First-principles data

cubic Pt3 Rh1 (Pm3̄m, cubic) was studied in r2SCAN, where its enthalpy of formation equals -0.01 eV per atom.
tetragonal Au1 Mo1 Zn1 (P4mm, tetragonal) was studied in r2SCAN+SOC, where its enthalpy of formation equals 0.12 eV per atom.
Within SOGGA11, In6AsPS4 (C2/m) is found to have an enthalpy of formation of -0.36 eV per atom.
Within LDA, Nb3Se (Pm-3n) is found to have an enthalpy of formation of -0.27 eV per atom.
monoclinic As2 Cd1 P2 Sn2 Zn1 (C2, monoclinic) was studied in PET-MAD-S 1.6+D3(BJ) (machine-learned potential), where its enthalpy of formation equals -0.21 eV per atom.
Within LDA, cubic Ag1 Mg1 Y2 (Fm3̄m, cubic) is found to have an enthalpy of formation of -0.18 eV per atom.
Within r2SCAN, LaPdAs2 (R-3m) (remark: doubtful: it relaxed to a cell whose proportions differ from the given one's by over 8%) is found to have an enthalpy of formation of -0.91 eV per atom.
Within LAK, tetragonal Ba2 Cd1 Zn1 (P4/mmm, tetragonal) is found to have an enthalpy of formation of -0.26 eV per atom.